{"formula": "ZnS", "sg": "P42/mnm", "xc": "HSE06@PBE", "calculated E_g (direct) [eV]": 3.521, "experiment": "ZnS (sphalerite, F-43m): band gap = 3.7 eV (0 K)"}
{"formula": "Pb3SnS4", "sg": "P4mm", "xc": "DFT-LDA", "calculated E_g (direct) [eV]": 0.725}
{"formula": "GeHf2O6", "sg": "C222", "case": "+2% biaxial strain in the (100) plane", "xc": "HSE06 hybrid DFT", "calculated E_g (direct) [eV]": 5.903}
{"formula": "Al2SeS", "sg": "P-6m2", "case": "on the lattice of Ga2SeS", "xc": "PBE0@PBE", "calculated E_g (direct) [eV]": 3.582}